DFT results

bare Rh(111) surface, surface Rh atom (bonded to 9 Rh, and to Si of the adsorbate; 0.1 Å above the adsorbate-free surface's top heavy atom) beside reacted SiHCl3 (split into Cl2Si (on Rh), H (on Rh) and Cl (on Rh)), coverage 1.01 per nm² by r²SCAN on r²SCAN+rVV10 geometries (remark: other products may be lower) => Bader effective charge of rhodium in the ground state -0.40 e, Rh Bader charge (core-hole state, incl. hole charge) -0.44 e
an extra Rh atom in amorphous TiO2, charge +1, mean over cells by r2SCAN (remark: a learned potential made the glass) => Bader charge of Rh at the transition state of migration 0.73 e, total magnetization at the diffusion saddle point 0.0 μB, shortest interatomic distance to Rh at the migration transition state 1.93 Å, E_strain(TS) of the amorphous host, migration 1.88 eV
Ta4N5 (space group I4/m, no. 87), interstitial Rh (Rh_i) diffusion by r2SCAN => Bader charge of Rh in the lowest-energy configuration 0.00 e, m_Rh, lowest-energy state 0 μB, relaxation volume Ω_rel of the lowest-energy state 8.6 Å³, minimum Rh-N distance in the ground state 1.97 Å
an extra Rh atom in amorphous LaAlO3, charge +1, mean over cells' lowest sites by r2SCAN (remark: a learned potential made the glass) => net Bader charge of Rh 0.45 e, net spin moment 0.0 μB
Rh_i in amorphous GeO2, charge 0, mean over cells by r2SCAN (remark: a learned potential made the glass) => Bader charge of Rh at the transition state of migration 0.36 e, total magnetization at the diffusion saddle point 1 μB, shortest interatomic distance to Rh at the migration transition state 2.17 Å, E_strain(TS) of the amorphous host, migration 1.52 eV
single Rh impurity in organosilicate low-k glass (SiCOH) with one methyl group for each three Si, charge +1, mean over cells by r2SCAN (remark: the glass is a bond-switching model) => Bader charge of Rh at the transition state of migration 0.73 e, total magnetization at the diffusion saddle point 2 μB, shortest interatomic distance to Rh at the migration transition state 2.22 Å, E_strain(TS) of the amorphous host, migration 0.49 eV
NbB2 (space group P6/mmm, no. 191), interstitial Rh (Rh_i) diffusion by r2SCAN => net Bader charge of the Rh atom in the transition state -0.68 e, μ(Rh) at the transition state 0 μB, relaxation volume ΔV_rel at the transition state 24.8 Å³, shortest Rh–B separation in the transition-state geometry 2.09 Å, shortest Rh–Nb separation in the transition-state geometry 2.12 Å
ZrC (space group Fm-3m, no. 225), Rh substituting for Zr by r2SCAN => Rh Bader charge 0.47 e, μ(Rh) 0 μB, relaxation volume -5.7 Å³, shortest Rh-C interatomic distance 2.35 Å
an extra Rh atom in amorphous Y2Si2O7, charge 0, mean over cells by r2SCAN (remark: a learned potential made the glass) => atoms-in-molecules charge of Rh in the pre-migration state -0.03 e, total spin moment at the initial state (IS) of the hop 1 μB, minimum Rh–neighbour separation at the beginning of the migration path 2.09 Å, E_strain(IS) of the amorphous host, migration 2.21 eV
NbAl3 (space group I4/mmm, no. 139), vacancy-assisted Rh migration, on Al's site, paired with a vacancy of Al by r2SCAN => Bader charge of Rh in the lowest-energy configuration -2.57 e, m_Rh, lowest-energy state 0 μB, relaxation volume Ω_rel of the lowest-energy state -1.9 Å³, minimum Rh-Al distance in the ground state 2.62 Å, minimum Rh-Nb distance in the ground state 2.90 Å